Calculated properties

[r2SCAN+rVV10] a free-standing (111) film of 5 cation layers cut from cubic (Fm-3m) HfO2, with 2 H2O taken up on each face per 44 Å² cell (remark: not checked against measurements; the film left that phase as it relaxed, and what it became depends on the search; sensitive to the arrangement of H; the k-mesh can miss a band edge): ionisation energy (mean of both faces) = 6.85 eV, electron affinity (mean of both faces) = 1.48 eV, computed band gap (counting any surface states) = 5.37 eV
[HSE06 on r2SCAN+rVV10 geometries] Pca2_1 ZrO2 (101) slab in vacuum (8 cation layers), polar axis [001], adsorbates: F⁻ (positive face) and H⁺ (negative face), 1 each per 37 Å² (remark: this method missed its lab check; sensitive to the arrangement of H; the k-mesh can miss a band edge): ionisation energy (from the bulk band edge, polarization's positive face) = 7.57 eV, ionisation energy (from the bulk band edge, polarization's negative face) = 6.82 eV
[HSE06 on r2SCAN+rVV10 geometries] a free-standing (010) film of 6 cation layers cut from polar orthorhombic (Pca21) Hf0.5Zr0.5O2, polar axis c, Hf and Zr in alternate planes, with 2 HCl taken up on each face per 27 Å² cell (remark: this method missed its lab check; sensitive to the arrangement of H; the k-mesh can miss a band edge): ionisation energy (from the bulk band edge, mean of both faces) = 9.52 eV